Simulation summary

1. Sr2PbTe3 (space group Immm, No. 71): r2SCAN shifted to the HSE06 gap + SOC static index of refraction (electronic only) 2.97, electronic dielectric constant 8.84, real part of the complex refractive index at 589 nm 3.31, Δn(λ → ∞) 0.407, birefringence at a wavelength of 589 nm 0.842, direct-transition absorption onset at α = 1 × 10⁴ cm⁻¹ 1.84 eV
2. Na2CeF6 (space group P321, No. 150): r2SCAN shifted to the HSE06 gap static index of refraction (electronic only) 1.61, electronic dielectric constant 2.60, real part of the complex refractive index at 589 nm 1.65, Δn(λ → ∞) 0.006, birefringence at a wavelength of 589 nm 0.008, Abbe no. 23
3. CsTl2SbBr6 (space group R3): r2SCAN shifted to the HSE06 gap + SOC static index of refraction (electronic only) 2.07, electronic dielectric constant 4.30, real part of the complex refractive index at 589 nm 2.21, Δn(λ → ∞) 0.021, birefringence at a wavelength of 589 nm 0.025, Abbe no. 9.9
4. KCoFe(PO4)2 (space group P21/c, No. 14): r2SCAN+U shifted to the HSE06 gap static index of refraction (electronic only) 1.71, electronic dielectric constant 2.94, real part of the complex refractive index at 589 nm 1.75, Δn(λ → ∞) 0.034, birefringence at a wavelength of 589 nm 0.045, Abbe no. 24
5. W2TeSe3 (space group P-6m2, No. 187): r2SCAN+rVV10 shifted to the HSE06 gap static index of refraction (electronic only) 3.59, electronic dielectric constant 12.9, real part of the complex refractive index at 589 nm 4.11, Δn(λ → ∞) 0.724, birefringence at a wavelength of 589 nm 0.962, direct-transition absorption onset at α = 1 × 10⁴ cm⁻¹ 1.58 eV
6. Rb2Li2PaS4 (space group C2/m, No. 12): r2SCAN+rVV10 shifted to the HSE06 gap static index of refraction (electronic only) 2.03, electronic dielectric constant 4.11, real part of the complex refractive index at 589 nm 2.11, Δn(λ → ∞) 0.084, birefringence at a wavelength of 589 nm 0.099, direct-transition absorption onset at α = 1 × 10⁴ cm⁻¹ 2.49 eV
7. VPO4·H2O (space group C2/c): r2SCAN+U shifted to the HSE06 gap static index of refraction (electronic only) 1.74, electronic dielectric constant 3.02, real part of the complex refractive index at 589 nm 1.77, Δn(λ → ∞) 0.189, birefringence at a wavelength of 589 nm 0.210, Abbe no. 35
8. K3GeSe3 (space group C2/m): r2SCAN+rVV10 shifted to the HSE06 gap static index of refraction (electronic only) 2.10, electronic dielectric constant 4.43, real part of the complex refractive index at 589 nm 2.24, Δn(λ → ∞) 0.062, birefringence at a wavelength of 589 nm 0.031, Abbe no. 9.2
9. Cs2Pt3Po4 (space group Fmmm, No. 69): r2SCAN+rVV10 shifted to the HSE06 gap static index of refraction (electronic only) 3.26, electronic dielectric constant 10.6, real part of the complex refractive index at 589 nm 4.20, Δn(λ → ∞) 0.252, birefringence at a wavelength of 589 nm 0.624, direct-transition absorption onset at α = 1 × 10⁴ cm⁻¹ 1.17 eV
10. Ba3SbP (space group P21/c, No. 14): r2SCAN+rVV10 shifted to the HSE06 gap static index of refraction (electronic only) 2.94, electronic dielectric constant 8.67, real part of the complex refractive index at 589 nm 3.62, Δn(λ → ∞) 0.184, birefringence at a wavelength of 589 nm 0.443, direct-transition absorption onset at α = 1 × 10⁴ cm⁻¹ 1.45 eV
11. CuC2NH2Br (space group P-1, No. 2): r2SCAN+rVV10 shifted to the HSE06 gap static index of refraction (electronic only) 2.03, electronic dielectric constant 4.11, real part of the complex refractive index at 589 nm 2.23, Δn(λ → ∞) 0.347, birefringence at a wavelength of 589 nm 0.576, direct-transition absorption onset at α = 1 × 10⁴ cm⁻¹ 2.44 eV
12. CsSrPrBr6 (space group P-31c, No. 163): r2SCAN+rVV10 shifted to the HSE06 gap static index of refraction (electronic only) 1.70, electronic dielectric constant 2.89, real part of the complex refractive index at 589 nm 1.73, Δn(λ → ∞) 0.004, birefringence at a wavelength of 589 nm 0.004, Abbe no. 31
13. Al4SnSe7 (space group Pmn21, No. 31): r2SCAN+rVV10 shifted to the HSE06 gap static index of refraction (electronic only) 2.44, electronic dielectric constant 5.94, real part of the complex refractive index at 589 nm 2.59, Δn(λ → ∞) 0.059, birefringence at a wavelength of 589 nm 0.090, Abbe no. 12
14. RbTl2SF (space group P21/m): r2SCAN+rVV10 shifted to the HSE06 gap static index of refraction (electronic only) 2.47, electronic dielectric constant 6.12, real part of the complex refractive index at 589 nm 2.82, Δn(λ → ∞) 0.327, birefringence at a wavelength of 589 nm 0.502, direct-transition absorption onset at α = 1 × 10⁴ cm⁻¹ 2.52 eV
15. NaReF8 (space group P4/nmm, No. 129): r2SCAN shifted to the HSE06 gap static index of refraction (electronic only) 1.72, electronic dielectric constant 2.96, real part of the complex refractive index at 589 nm 1.76, Δn(λ → ∞) 0.053, birefringence at a wavelength of 589 nm 0.054, Abbe no. 25
16. TlMgBr2Cl (space group P4/mmm, No. 123): r2SCAN shifted to the HSE06 gap + SOC static index of refraction (electronic only) 2.00, electronic dielectric constant 4.01, real part of the complex refractive index at 589 nm 2.07, Δn(λ → ∞) 0.012, birefringence at a wavelength of 589 nm 0.017, Abbe no. 21